DFT results

PBEsol run on LiSbTe2 in R-3m finished: energy of formation = -0.45 eV/atom
SevenNet-l3i5 (machine-learned potential) run on Ge3Sn in R3m finished: energy of formation = 0.02 eV/atom
PET-OMat-S (machine-learned potential) run on HfVW2Si4 in Pmm2 finished: energy of formation = -0.18 eV/atom
vdW-DF run on ordered In0.5Sc0.5N in P3m1 (remark: doubtful: it includes the strain energy of another functional's geometry) finished: energy of formation = -1.02 eV/atom